{"compound": "hexagonal-diamond Ge", "method": "PET-MAD-S 1.6 (machine-learned potential)", "bulk modulus [GPa]": 60, "experimental value": "Ge (4-coordinated, Fd-3m): bulk modulus 75 GPa"}